{"compound": "electron-induced dipolar dissociation of gaseous AlF₂Cl into Cl⁻ and AlF₂⁺", "method": "ωB97M-V//ωB97X-D3(BJ)", "remark": "not checked against measurements", "thermochemical reaction threshold ΔE(0 K) [eV]": 10.03}
{"compound": "Pca2₁ Hf₀.₅Zr₀.₅O₂ with 6.25% Sn on the cation sites", "system": "(001) film, +2% epitaxial strain, one Hf₁₅Zr₁₅Sn₂O₆₄ SQS supercell", "method": "r²SCAN+rVV10", "remark": "not checked against measurements", "unit-cell dimension a [Å]": 5.360, "b-axis lattice parameter [Å]": 5.137, "lattice constant c [Å]": 5.016}
{"compound": "polar orthorhombic (Pca21) Hf0.5Zr0.5O2 with Al on 6.25% of the cation sites, Sc on 6.25% of the cation sites and compensating vacancies on 3.12% of the O sites", "system": "stress-free, one quasi-random Hf14Zr14Al2Sc2O62 cell", "method": "PBEsol", "remark": "not checked against measurements; a more distorted form of the stress-free polar phase is lower", "calculated bandgap (counting any defect levels) [eV]": 3.51}
{"compound": "single W-for-Ni substitution 0.7 Å under the terminating Si plane of NiSi₂(111)", "method": "r²SCAN+rVV10 on rescaled rev-vdW-DF2 geometries", "remark": "the same calculation in rev-vdW-DF2 missed its lab check on pure metals", "substitution energy of W for Ni relative to solid W and ferromagnetic bulk Ni [eV]": 2.24, "segregation energy E_seg with respect to the same type of site at a depth of 3.8 Å (negative if this site is favoured) [eV]": -0.51}
{"compound": "splitting of adsorbed Ta(NH₃)F₂ into adsorbed Ta(NH₂)F₂ and one hydrogen adatom on the nitrogen-terminated (101̄1) plane of epsilon-phase TaN", "method": "optB88-vdW//rev-vdW-DF2", "remark": "the same calculation in rev-vdW-DF2 missed its lab check", "energy barrier for the surface reaction from the adsorbed initial state [eV]": 0.74}
{"compound": "Pt adatom on a free-standing 1H-MoS₂ monolayer with two neighbouring V_S2 column vacancies, top and bottom S missing in each", "method": "r²SCAN+rVV10", "remark": "this method missed its lab check", "E_b at the lowest-energy site, relative to the free atom (positive = bound) [eV]": 5.64, "saddle-point energy for passing through, measured from the free-atom limit [eV]": -4.19, "adsorption energy at the most stable site relative to bulk Pt, negative if more stable than the bulk [eV]": 0.47, "energy relative to bulk Pt at the transition state for passing through [eV]": 1.92, "ΔE at the most stable site, relative to an adatom on the defect-free sheet [eV]": -2.52, "transition-state energy for passing through the sheet, relative to an adatom on the pristine sheet [eV]": -1.07}
{"compound": "low-density amorphous structure of InGaZnO₄ at 5.24 grams per cubic centimetre", "system": "O atom (bonded to 1 In and 3 Zn at 1.93 to 2.31 Å), defect-free quenched configuration #8", "method": "HSE06 on r²SCAN geometries", "remark": "such values missed their lab check; a learned potential made the glass", "¹⁷O quadrupole coupling constant (C_Q) [MHz]": 1.76}
{"compound": "adsorbed CH₃NH₂ on Al/Sc-terminated Al₃Sc(111)", "method": "detailed balance with unit sticking on optB88-vdW//rev-vdW-DF2", "remark": "the same calculation in rev-vdW-DF2 missed its lab check on binding energies", "common logarithm of the desorption rate coefficient k_des in s⁻¹ at 200 °C": 4.4, "common logarithm of the desorption rate coefficient k_des in s⁻¹ at 300 °C": 6.4, "common logarithm of the desorption rate coefficient k_des in s⁻¹ at 400 °C": 7.8}
{"compound": "isolated neutral As–Te atom pair", "system": "lowest-energy state found, with respect to the isolated atoms", "method": "scalar-relativistic PBE0", "remark": "not checked against measurements", "energy relative to the separated atoms at R = 0.3 Å [eV]": 10202.8, "energy relative to the separated atoms at R = 0.35 Å [eV]": 6912.0, "energy relative to the separated atoms at R = 0.45 Å [eV]": 3428.0, "energy relative to the separated atoms at R = 0.5 Å [eV]": 2473.6, "energy relative to the separated atoms at R = 0.6 Å [eV]": 1395.0, "energy relative to the separated atoms at R = 0.7 Å [eV]": 837.7}
{"compound": "oxygen vacancy with incorporated nitrogen near the interface between amorphous SiO₂ and the amorphous InGaZnO₄ beneath it", "system": "distance from interface 2 into the amorphous InGaZnO₄: 0.7 Å", "method": "r2SCAN", "remark": "one site in one model; a lower structure may be missing; not checked against measurements", "passivation reaction energy referenced to N₂ molecules, with the Fermi level at mid-gap of amorphous InGaZnO₄ (negative = exothermic) [eV]": 2.62, "passivation energy relative to NH₃ less 3/2 H₂, E_F at midgap of amorphous InGaZnO₄ (negative if exothermic) [eV]": 3.61}
{"compound": "amorphous indium gallium oxide with an atomic In:Ga ratio of 1:1", "system": "In atom (bonded to 5 O at 2.08 to 2.19 Å), defect-free quenched configuration #4", "method": "LAK on r²SCAN geometries", "remark": "such values missed their lab check, which had only other elements; a learned potential made the glass", "¹¹⁵In NMR quadrupolar coupling parameter C_Q [MHz]": 149}
{"compound": "the aqueous reaction HOOCCOOH + Sn(OH)3(OIn(OH)2(H2O)) → In(OH)2(OC(O)(C(O)(OH)))(H2O) + Sn(OH)4", "system": "undissociated molecules at 1 mol/L in pure water, no explicit solvent", "method": "DLPNO-CCSD(T)/CBS//B3LYP-D4 plus ωB97M-V/SMD solvation", "remark": "checked against only a few measurements", "ΔG_rxn at 25 °C [kJ/mol]": -37.6}